DFT results

- hexagonal yttrium oxide [No. 164], point defect W$_\text{Y}$, 1 out of 18: HSE06 (remark: doubtful: it includes the strain energy of another functional's geometry) substitution energy E$_{sub}$ 7.20 eV
- Sr8Sb5Te [I-4], Ge substituting for Sb (site 1 of 2), 1 in 10: PET-OMAD-S (machine-learned potential) substitution energy E$_{sub}$ 1.95 eV
- Ti$_{6}$O [No. 163], point defect Se$_\text{O}$, 1 out of 6: HSE06 substitution energy E$_{sub}$ 5.23 eV
- Ag2SnSe2Te [Cm], P substituting for Te, 1 in 6: HSE06 (remark: doubtful: it includes the strain energy of another functional's geometry) substitution energy E$_{sub}$ 1.27 eV
- Mg4La2IrRh [Amm2], Ca substituting for Mg (next to 2 Ir, 5 La, 4 Mg and 1 Rh), 1 in 12: HSE06 substitution energy E$_{sub}$ 0.62 eV
- hawleyite (cadmium sulfide), point defect C$_\text{S}$, 1 out of 16: OFR2 (remark: doubtful: it includes the strain energy of another functional's geometry) substitution energy E$_{sub}$ 6.25 eV
- Y166 [No. 191], point defect Ti$_\text{Mn}$, 1 out of 18: r2SCAN (remark: doubtful) substitution energy E$_{sub}$ -0.72 eV
- Ag$_{2}$GeSTe$_{2}$ [No. 8], point defect Hg$_\text{Ag}$, 1 out of 12: PBEsol substitution energy E$_{sub}$ 0.01 eV
- AlZr$_{3}$S [No. 63], point defect Pb$_\text{Zr}$ (15-fold site), 1 out of 18: MACE-MPA-0 (machine-learned potential) (remark: doubtful: it relaxed to a cell whose proportions differ from the given one's by over 8%) substitution energy E$_{sub}$ 2.29 eV
- InGa5N3As3 [P3m1], Si substituting for N (site 1 of 3), 1 in 12: MACE-MPA-0 (machine-learned potential) substitution energy E$_{sub}$ 0.97 eV
- Au$_{2}$BaSiSe$_{4}$ [No. 23], point defect Sn$_\text{Si}$, 1 out of 4: LDA (remark: doubtful: it includes the strain energy of another functional's geometry) substitution energy E$_{sub}$ 0.51 eV
- Zn$_{3}$Cd$_{2}$S$_{5}$ [No. 5], point defect Al$_\text{Zn}$ (site 2 of 2), 1 out of 9: BEEF-vdW (remark: doubtful: it includes the strain energy of another functional's geometry) substitution energy E$_{sub}$ 0.38 eV
- stannite copper cadmium germanium selenide [No. 121], point defect Ag$_\text{Cu}$, 1 out of 8: r²SCAN+SOC (remark: doubtful: it includes the strain energy of another functional's geometry) substitution energy E$_{sub}$ 0.27 eV
- AlIn$_{3}$N$_{3}$As [No. 6], point defect C$_\text{As}$, 1 out of 4: r²SCAN+D3(BJ) substitution energy E$_{sub}$ 0.54 eV
- Ni$_{4}$Ti$_{3}$ [No. 148], point defect Zr$_\text{Ti}$, 1 out of 12: HSE06 (remark: doubtful: it includes the strain energy of another functional's geometry) substitution energy E$_{sub}$ -0.04 eV
- Ga5AlN5As [Cm], C substituting for N (site 3 of 5), 1 in 15: HSE06 (remark: doubtful) substitution energy E$_{sub}$ 1.60 eV
- Zn$_{2}$STe [No. 8], point defect Bi$_\text{Te}$ (site 2 of 3), 1 out of 9: MACE-MPA-0+D3(BJ) (machine-learned potential) substitution energy E$_{sub}$ 1.51 eV
- TaIrSi [P21/m], Ga substituting for Si (next to 5 Ir and 4 Ta), 1 in 12: r2SCAN substitution energy E$_{sub}$ 1.14 eV
- GaSc$_{3}$O [No. 221], point defect S$_\text{O}$, 1 out of 7: SevenNet-0 (machine-learned potential) substitution energy E$_{sub}$ 3.80 eV
- silver zinc phosphate [No. 82], point defect Si$_\text{P}$, 1 out of 5: r2SCAN substitution energy E$_{sub}$ 0.67 eV
- lithium ytterbium sulfide [No. 166], point defect Te$_\text{S}$, 1 out of 14: LDA (remark: doubtful: it includes the strain energy of another functional's geometry) substitution energy E$_{sub}$ 1.97 eV
- AlFe$_{2}$Ge [No. 225], point defect Sb$_\text{Ge}$, 1 out of 8: r2SCAN substitution energy E$_{sub}$ 0.89 eV
- Be$_{4}$SeTe$_{3}$ [No. 115], point defect Bi$_\text{Te}$ (site 1 of 2), 1 out of 24: r2SCAN (remark: doubtful) substitution energy E$_{sub}$ 2.65 eV
- AuIr$_{2}$Te$_{4}$ [No. 227], point defect P$_\text{Te}$, 1 out of 32: r²SCAN+SOC (remark: doubtful: it includes the strain energy of another functional's geometry) substitution energy E$_{sub}$ 0.30 eV